First-principles data

anti-K2NiF4-type Ba$_4$Sb$_2$O, -1.5% uniaxial strain parallel to [110] by r2SCAN => strain averaged over the two transverse directions 0.382 %